DFT results

Calculations on the neutral V_Nb defect in NbMo5Pt2 (P-4m2, #115) (supercell of 32 atoms) with r2SCAN+SOC yield a density of states within about 0.4 eV of the Fermi energy of 0.959 states/eV per atom.

With DFT-LDA, we obtain for CaAu2 (Imma, #74) a density of states within about 0.4 eV of the Fermi energy of 0.331 states/eV per atom.

With DFT (PBEsol), we obtain for the neutral V_Si defect (site 1 of 3) in MoSiC2 (P1, #1) (supercell of 24 atoms) (remark: doubtful: it relaxed to a cell whose proportions differ from the given one's by over 8%) a density of states within about 0.4 eV of the Fermi energy of 0.443 states/eV per atom.

With HSE03, we obtain for the Si_Al defect in D0c Pt3Al (1 of 8 replaced) a density of states within about 0.4 eV of the Fermi energy of 0.405 states/eV per atom.

Calculations on VO2 (Cmcm, #63) with DFT (PBEsol) yield a density of states within about 0.4 eV of the Fermi energy of 0.430 states/eV per atom, a spin polarisation near the Fermi level of 86.92 % and a maximum local spin moment of 1.545 Bohr magnetons.

Calculations on HfZrNb2Sn2 (I4mm, #107) with r2SCAN meta-GGA yield a density of states within about 0.4 eV of the Fermi energy of 0.547 states/eV per atom.

With r2SCAN+rVV10, we obtain for a neutral Se-on-S antisite (next to 2 Mo and 1 Nb) in NbMoS2Se2 (P-1) (24-atom cell) a density of states within about 0.4 eV of the Fermi energy of 0.500 states/eV per atom.

Calculations on the neutral C_Al defect (4-fold site) in GdAl3C3 (P63/mmc, #194) (supercell of 42 atoms) with r2SCAN meta-GGA yield a density of states within about 0.4 eV of the Fermi energy of 0.066 states/eV per atom, a spin polarisation near the Fermi level of 38.99 %, a cell spin magnetic moment of 42.89 Bohr magnetons and a maximum local spin moment of 7.039 Bohr magnetons.

With r2SCAN+SOC, we obtain for La4GeTe3 (Cmmm, #65) a density of states within about 0.4 eV of the Fermi energy of 0.449 states/eV per atom.

Calculations on Ga substituting for Rh in CaRhN (P42/mmc) (1 in 8) with r2SCAN meta-GGA yield a density of states within about 0.4 eV of the Fermi energy of 0.413 states/eV per atom.

Calculations on SrPd4Bi2 (I4/mcm, #140) with r2SCAN meta-GGA yield a density of states within about 0.4 eV of the Fermi energy of 0.484 states/eV per atom.

Calculations on Y6C2PS3 (C2/m) with DFT (PBEsol) yield a density of states within about 0.4 eV of the Fermi energy of 0.165 states/eV per atom, a VRH shear modulus G of 74.26 GPa, an E_Hill of 180.3 GPa, a polycrystalline Poisson's ratio ν (Hill average) of 0.214, a longitudinal wave speed c_L in a polycrystal of 6.458 km/s and a speed of sound (shear waves, polycrystal) of 3.895 km/s.